1. (100) BaCoFeP2 surface [I-4m2, no. 119], 7.4 Å film: PET-OMat-S (machine-learned potential) surface energy 1.18 J/m2
2. (100) HgNaPS4 surface [I-4, no. 82], 9.5 Å film: HSE06 (remark: doubtful: it includes the strain energy of another functional's geometry) surface energy 0.11 J/m2
3. Mg4Rh2Ag3 [P-3m1], (0001) surface, 8.4 Å film: mBEEF surface energy 1.01 J/m2
4. SrCa2Ir [Cmcm], (001) surface, 13.8 Å film: r²SCAN surface energy 0.48 J/m2
5. (100) Al2OY4 surface [I4/mmm, no. 139], 4.5 Å film: SOGGA (remark: doubtful: it includes the strain energy of another functional's geometry) surface energy 1.18 J/m2
6. (001) Au2HfPd surface [Pmmn, no. 59], 5.0 Å film: LDA (remark: doubtful: it includes the strain energy of another functional's geometry) surface energy 1.71 J/m2
7. Pd2Sn3 [P63/mmc], (0001) surface, 19.5 Å film: PET-OMat-S (machine-learned potential) surface energy 0.62 J/m2
8. (11-20) ordered Ga0.25Al0.75As0.5Sb0.5 surface [P3m1, no. 156], 10.4 Å film: PET-OMAD-S (machine-learned potential) surface energy 0.52 J/m2
9. (11-20) Co3Zn surface [P-6m2, no. 187], 5.0 Å film: r²SCAN+rVV10 (remark: doubtful: it includes the strain energy of another functional's geometry) surface energy 2.32 J/m2
10. Cs2AgVS4 [Fddd], (010) surface, 10.5 Å film: LDA (remark: doubtful: it includes the strain energy of another functional's geometry) surface energy 0.29 J/m2
11. (110) CrMoNbTa surface [F-43m, no. 216], 8.9 Å film: rMS-RPBEl (remark: doubtful: it includes the strain energy of another functional's geometry) surface energy 2.72 J/m2
12. (100) CaIn2Ni2 surface [I4/mmm, no. 139], 4.3 Å film: vdW-DF (remark: doubtful: it includes the strain energy of another functional's geometry) surface energy 0.86 J/m2
13. Ni3Sn-type La3Al [P63/mmc], (0001) surface, 13.4 Å film: LDA (remark: doubtful: it includes the strain energy of another functional's geometry) surface energy 0.98 J/m2
14. La2O [P4/mmm], (110) surface, 5.1 Å film: HSE06 (remark: doubtful: it includes the strain energy of another functional's geometry) surface energy 0.61 J/m2
15. CsAlSe2 [C2/c], (001) surface, 16.6 Å film: WC (remark: doubtful: it includes the strain energy of another functional's geometry) surface energy 0.44 J/m2
16. GaP (gallium phosphide) [P42/mnm, no. 136], (001) facet, 7.7 Å film: LDA (remark: doubtful: it includes the strain energy of another functional's geometry) surface energy 0.87 J/m2; vs experiment: GaP (F-43m): surface energy 2.6 J/m² (single crystal, (100) face, indentation bend fracture)
17. Ti3V [Cmcm], (010) surface, 8.4 Å film: PET-MAD-S 1.6 (machine-learned potential) surface energy 1.96 J/m2
18. (010) Ag2F4Pd surface [P21/c, no. 14], 13.1 Å film: LDA (remark: doubtful: it includes the strain energy of another functional's geometry) surface energy 0.67 J/m2
19. (11-20) NiRh3Ru4 surface [P-6m2, no. 187], 4.0 Å film: r²SCAN surface energy 2.89 J/m2
20. Ti2PdN [R-3m], (11-20) surface, 7.3 Å film: r²SCAN+D3(BJ) surface energy 2.64 J/m2
21. (110) AlNi2V surface [P4/mmm, no. 123], 3.7 Å film: HSE06 (remark: doubtful: it includes the strain energy of another functional's geometry) surface energy 1.84 J/m2
22. (010) BiTe4Tl5 surface [C2/m, no. 12], 9.0 Å film: r²SCAN surface energy 0.23 J/m2
23. (10-10) Al2Co3Mo3 surface [R32, no. 155], 8.0 Å film: HSE12s (remark: doubtful: it includes the strain energy of another functional's geometry) surface energy 2.41 J/m2
24. (001) Ir4NiRu4 surface [I4/mmm, no. 139], 3.8 Å film: r²SCAN surface energy 3.09 J/m2